Calculated properties

| Crystal | Space group | System | Theory | Remark | Result |
|---|---|---|---|---|---|
| rhombohedral BaZnGe<sub>2</sub>O<sub>6</sub> | R-3 | - | WC | - | volume per atom 14 Å^3/atom |
| tetragonal Mg<sub>5</sub>CoNi<sub>2</sub>O<sub>8</sub> | P4/mmm | - | PBEsol | not the ground state | ΔE<sub>f</sub> -1.9 eV per atom |
| hexagonal Sr<sub>2</sub>PtCu | P6<sub>3</sub>/mmc | -3% (0001) biaxial strain | r2SCAN | - | perpendicular strain ε<sub>⊥</sub> along the (0001) normal 1.706 % |
| MgV3O8 | C2/m | - | HSE06 | - | calculated E<sub>g</sub> 2.4 eV |
| monoclinic Sr<sub>2</sub>FeCuO<sub>4</sub> | C2/m | - | r2SCAN | - | volume per atom 15 Å^3/atom |
| rhombohedral Ga<sub>5</sub>N<sub>4</sub>Sb | R3m | - | rev-vdW-DF2 | - | volume per atom 15 Å^3/atom |
| YUBi2 | P4/mmm | - | PBEsol+SOC | - | DOS within ~0.2 eV of E<sub>F</sub> 1.725 states/eV per atom; largest atomic spin magnetic moment 2.039 μ_B; maximum on-site orbital magnetic moment (absolute value) 3.718 μ_B |
| tetragonal WMo<sub>2</sub>Ni | P4/mmm | - | MACE-MPA-0 (machine-learned potential) | - | volume per atom 15 Å^3/atom |